Computed values

- interstitial O in amorphous In-Ga-Zn oxide (In:Ga:Zn = 2:1:2), at a site where it rests at charge 0 as a peroxide ion, with O bonded to Ga at 2.05 Å, In at 2.24 Å, and O bonded to Ga at 1.91 Å, In at 2.21 Å, Fermi level at the conduction band minimum, against ½O2: r2SCAN (remark: a learned potential made the glass; not checked against measurements, and a related check on crystals missed; one site in one model) charged-state formation energy (q = 0) 0.85 eV, charged-state formation energy (q = -2) -0.19 eV
- an adatom of Se on free-standing monolayer InSe: HSE06 (remark: the same atoms are lower as another defect; not checked against measurements) formation energy in the neutral charge state (μ_Se from bulk Se) 1.21 eV, E^f(q = 0) at the In-rich limit 2.50 eV, E^f(q = 0) at the Se-rich limit 1.21 eV
- (21-31) twin boundary in rhenium with the hexagonal close-packed structure: RPBE (remark: the same calculation in r2SCAN missed its lab check) σ_GB (grain boundary energy) 1.619 J/m2
- reaction Ru(chd)(CO)3* → Ru(chd)(CO)2* + CO* on Ru(0001) precovered with 3.8 NH per nm², 1.59 nm² cell, chd: 1,3-cyclohexadiene: r²SCAN+rVV10//rev-vdW-DF2 (remark: the same calculation in rev-vdW-DF2 missed its lab check on clean surfaces' barriers) activation energy from the adsorbed reactant 0.07 eV, transition-state energy referenced to the vapour-phase reactant -3.72 eV, ΔΔE_TS (covered − clean, each vs. gas phase) 0.44 eV
- zircon (ZrSiO₄), phosphorus in an interstitial position, most stable configuration on the diffusion path: r2SCAN (remark: a rival form or path lies close; not checked against measurements) V_rel (q = -1, E_F = VBM) 16.0 Å^3, relaxation volume for q = -1, E_F at the CBM 11.6 Å^3
- reaction in which OH⁻, accompanied by N(CH₃)₄⁺, splits the Si–N bond of the silicon nitride model fragment Si(NH₂)₃-N(SiH₃)₂ in an aqueous medium, with 3 extra water molecules treated explicitly, 1 mol L⁻¹ preassembled etchant, via an associative pathway: LC-ωPBE-D3(BJ)/SMD//B3LYP-D4 (remark: this method missed its lab check) free energy of the pre-reaction complex with respect to the isolated reactants at 25 °C 20.8 kJ mol⁻¹, ΔG‡(TS1) vs. separated reactants (Si–O formation, 25 °C) 55.5 kJ mol⁻¹, Gibbs free energy of the intermediate (adduct) relative to the separated reactants at 25 °C 35.7 kJ mol⁻¹, G(TS2) − G(separated reactants) for Si–N bond breaking with H transfer at 25 °C 64.5 kJ mol⁻¹, G_rel of the product complex (25 °C, reference: infinitely separated reactants) -21.2 kJ mol⁻¹
- HfCl₄ + SiH₃ → HfCl₃ + SiH₃Cl (abstraction, gas phase): r²SCAN-D4//ωB97X-D3(BJ) (remark: the same calculation in ωB97M-V missed its lab check on transition metals' reaction enthalpies; strong spin-orbit coupling is left out) ΔH of reaction at 298 K 54.3 kJ mol⁻¹
- gas-phase reaction As(OiPr)3 → AsH(OiPr)2 + Me2CO: CCSD(T)//PBE0-D3(BJ) (remark: not checked against measurements) enthalpy of activation, ΔH‡, at T = 298 K for one step 208.0 kJ mol⁻¹